DFT results

crystal  symmetry  case  method  result
monoclinic InF2  C2/c  -  r2SCAN  5s orbital population per In atom (occupied states) 1.1; mean energy of the filled indium 5s states measured from the valence band edge -3.03 eV; 5p orbital population per In atom (occupied states) 0.5; mean energy of the filled indium 5p states measured from the valence band edge -5.15 eV; 2p orbital population per F atom (occupied states) 5.5; mean energy of the filled fluorine 2p states measured from the valence band edge -5.23 eV
orthorhombic Ca6Cu2Sn  Immm  -  r2SCAN  3d orbital population per Cu atom (occupied states) 9.9; centre of gravity of the occupied Cu 3d states with respect to the Fermi energy -2.99 eV; 5s orbital population per Sn atom (occupied states) 1.8; centre of gravity of the occupied Sn 5s states with respect to the Fermi energy -7.02 eV; 5p orbital population per Sn atom (occupied states) 4.4; centre of gravity of the occupied Sn 5p states with respect to the Fermi energy -1.58 eV
tetragonal Sc2InAl  P4/mmm  -  r2SCAN  imaginary part of the dielectric constant due to interband transitions at 3 eV 14; imaginary part of the dielectric constant due to interband transitions at 5 eV 9.9
monoclinic Ac5Mo2O12  C2/m  -  r²SCAN+U  electronic density of states at the Fermi level N(EF) 0.063 per eV per atom
Sr2Pd5Cu5  Pmmm  -  r2SCAN  mean atoms-in-molecules (AIM) charge on Sr 1.38 e; mean atoms-in-molecules (AIM) charge on Pd -0.52 e; mean atoms-in-molecules (AIM) charge on Cu -0.04 e
monoclinic AgV2S4  C2/m  -  r2SCAN  modulus of rigidity 19.1 GPa; Young's modulus 52.2 GPa; Poisson coefficient 0.37; crystal density 4.40 g/cm3; hydrostatic bulk modulus 62.9 GPa; universal anisotropy 11
cubic Y4Ir7Si6  Im-3m  193Ir Mössbauer effect  r2SCAN  average isomer shift relative to Ir metal 0.15 mm/s
trigonal Mn3CrTe4  P-3m1  -  r2SCAN  Re(ε) at 633 nm 12; absorptive part ε2 of the complex permittivity for 633 nm light 9.0
orthorhombic germanium diselenide  Fdd2  -  r²SCAN+rVV10  mean atoms-in-molecules (AIM) charge on Ge 1.02 e; mean atoms-in-molecules (AIM) charge on Se -0.51 e
monoclinic Sr5V2N6  C2/c  -  r2SCAN  energy spacing of the two uppermost valence bands 0.00 eV
tetragonal Ta4Ru5Al  P4/mmm  -  r2SCAN  worst-axis resistivity scaling figure of merit ρ0 × λ 42.8 ×10⁻¹⁶ Ω m²; degree of transport spin polarisation -2 %
trigonal Mg4In7Al  P-3m1  -  r2SCAN  plasma energy 7.33 eV; square root of the mean-square Fermi velocity 10.7 ×10⁵ m/s; product of electrical resistivity ρ and carrier mean free path λ 11.0 ×10⁻¹⁶ Ω m²; ħω_p,min 5.34 eV; ħω_p (max) 8.14 eV; resistivity–mean free path product along the best axis 9.29 ×10⁻¹⁶ Ω m²
monoclinic Y6Ge3Se2S  C2/m  -  r2SCAN  nearest-neighbour Y–Ge distance 2.85 Å; nearest-neighbour Y–S distance 2.92 Å; nearest-neighbour Y–Se distance 2.96 Å
orthorhombic C2H6ClN5  P2_12_12_1  -  r²SCAN+rVV10  m*h,∥c 7.0 m₀; hole effective mass along b 7.8 m₀; hole effective mass along a 33 m₀
CoMnO3  C2/m  -  r²SCAN+U  effective valence band density of states (300 K) 2.3e+20 cm⁻³; energy separation to the next valence band of the same spin 0.07 eV; energy offset to the valence-band maximum of the other spin channel 0.15 eV
tetragonal MoO(AsO4)  P4/n  -  r²SCAN+U+rVV10  energy separation to the next valence band of the same spin 0.00 eV
triclinic K2CrMoN4  P1  -  r²SCAN shifted to the HSE06 gap  calculated absorption edge offset above Eg 0.32 eV; E_onset (direct absorption, α = 10/μm) 1.75 eV; direct contribution to the absorption coefficient at 589 nm 40 per μm; ideal solar cell efficiency η (thickness L = 0.5 μm, direct absorption) 22.8 %
tetragonal La2Au4Al3Sn  P-4m2  -  r2SCAN  intensity reflection coefficient at 450 nm 47 %; intensity reflection coefficient at 550 nm 58 %; intensity reflection coefficient at 633 nm 55 %; intensity reflection coefficient at 650 nm 55 %
tetragonal MnAl2Te4  I-4  -  r²SCAN+rVV10 shifted to the HSE06 gap  n(0) 2.61; ion-clamped dielectric constant 6.81; n(589 nm) 2.83; optical anisotropy Δn in the long-wavelength limit 0.007; 589 nm birefringence 0.008; E_onset (direct absorption, α = 1/μm) 2.74 eV
monoclinic CuFe(PO4)2  P2_1/m  -  r²SCAN+U shifted to the HSE06 gap  n(0) 2.26; ion-clamped dielectric constant 5.09; n(589 nm) 2.42; optical anisotropy Δn in the long-wavelength limit 0.746; 589 nm birefringence 1.283; E_onset (direct absorption, α = 1/μm) 1.25 eV
Ca2RhZrO6  P21/c  -  r2SCAN  μ0M 0.096 T
monoclinic Y2NiCu2  C2/m  -  r2SCAN  cell volume per atom 19.0 Å^3/atom
hexagonal RbCdP  P6_3/mmc  -  r²SCAN+rVV10  mean atoms-in-molecules (AIM) charge on Rb 0.75 e; mean atoms-in-molecules (AIM) charge on Cd 0.39 e; mean atoms-in-molecules (AIM) charge on P -1.14 e
tetragonal FrClO4  P4_2/nmc  -  HSE06  calculated bandgap energy 7.29 eV